DFT (PBEsol) gives a (110) surface slab of Ir2Sc3Mg (thickness: approx. 9 Å, indexing: ordered cell, substitution: Ni for outermost Ir) a work function Φ of 3.54 eV.

HSE06 hybrid DFT predicts that a (10-10) film of Sc3IrGa2Al3 (about 12 Å thick (on the ordered crystal's own axes), with Si for the outermost Ga) has a theoretical band gap of 0.00 eV.

DFT (PBEsol) gives Ta3Ti2Ru7 in P-3m1 a V/N of 15.4 Å³/atom.

r2SCAN meta-GGA gives Pb6ZnMgS8 in P-1 a mh* (harmonic average over directions) of 0.237 m₀.

DFT-LDA gives a neutral Si vacancy (next to 4 Si) in Sn3Si5 in P-4m2 (32-atom cell) a theoretical HOMO-LUMO gap of 0.000 eV.

rVV10 predicts that the neutral point defect v_S (site 2 of 5) in V2TiHf2S10 in P-3m1 (45-atom supercell) has a D(E) averaged from about 0.4 eV below to about 0.4 eV above EF of 0.472 states/eV per atom, a spin polarization ratio near the Fermi energy of 67.66 %, a total spin moment ms of the cell of 7.998 μ_B and a highest spin moment of any atom of 1.111 μ_B.

r2SCAN meta-GGA gives a neutral Ge-on-Sn antisite (next to 3 Ge and 1 Sn) in SnSiGe2 in Pm (32-atom cell) an average displacement of first-nearest-neighbor atoms away from the defect site of -0.131 Å and a largest displacement magnitude among host-lattice atoms of 0.133 Å.

DFT-LDA gives a sheet of CoI3 in C2/m (3 layers) an ionization energy of 5.52 eV.